DFT results

compound, symmetry, system, theory, remark, result
a vacancy of Se beside a vacancy of Se across the layer in free-standing monolayer GeSe (puckered), -, -, rev-vdW-DF2, -, q at EF = E_VBM + Eg/2 0.00 e
4H-SiC, P63mc, "Re on Si's site, on the quasi-cubic site of Si, net spin 1 μB at charge +2 and 2 μB at charge +1", HISS, such values missed their lab check, "spectral width of the emission at T = 0 K (e⁻ capture, initial q = +2) 0.43 eV"
F at the Σ5 (310)[001] symmetric tilt grain boundary in bcc W, -, one solute atom per 0.79 nm², RPBE, only its sign in r2SCAN was checked against measurements, "free-surface minus interface segregation energy per solute atom (Rice-Wang, negative = embrittling), with the most stable site on either fracture surface -4.47 eV"
"monoclinic ZrO2, space group P21/c", -, "polar-phase (011) in-plane lattice, ε∥ = -2%, this phase in its lowest-energy epitaxial orientation", r2SCAN+rVV10, not checked against measurements, pseudocubic short-axis length 5.154 angstrom; intermediate pseudocubic lattice constant 5.165 angstrom; longest edge of the pseudocubic cell 5.404 angstrom